Calculated properties

Crystal; Case; Functional; Remark; Electron affinity [eV]
Al2SeS; nanosheet; HSE06 hybrid DFT; -; 3.78
indium(III) bromide (InBr3); nanosheet; HSE06@PBE; -; 4.00
In2TeSe; sheet, -2% biaxial strain in its plane; HSE06@PBE; doubtful; 3.90
SnSb2S2Te2; sheet, +0.5% biaxial strain in its plane; GGA-PBEsol; doubtful; 4.20
ScAsSe2Te; nanosheet, at the lattice parameters of ScSbSe2Te; GGA-PBEsol; doubtful; 5.41
antimony selenide (Sb2Se3); nanosheet; GGA-PBEsol; -; 4.45
molybdenum diselenide (MoSe2); nanosheet; rSCAN; -; 4.09
tin diselenide (SnSe2); nanosheet; r2SCAN meta-GGA; -; 5.23